Simulation summary

orthorhombic La2LuGa4AlO12 (Ibca) / r2SCAN meta-GGA / ionisation energy of a hydrogen-like donor: 34.25 meV / donor Bohr radius: 15.3 Å / static permittivity εs in the screened Coulomb potential of a point charge: 13.6
orthorhombic Zn5In4As4Te5 (Cmc2_1) / r²SCAN+rVV10 / ionisation energy of a hydrogen-like donor: 7.7 meV / donor Bohr radius: 79.0 Å / static permittivity εs in the screened Coulomb potential of a point charge: 11.8
Ba27O26(O2) (I4/mmm) / r2SCAN meta-GGA / ionisation energy of a hydrogen-like donor: 3.5 meV / donor Bohr radius: 34.1 Å / static permittivity εs in the screened Coulomb potential of a point charge: 61.0
trigonal Sr3Ga2SnGe3O14 (P321) / r2SCAN meta-GGA / ionisation energy of a hydrogen-like donor: 62.6 meV / donor Bohr radius: 10.6 Å / static permittivity εs in the screened Coulomb potential of a point charge: 11.1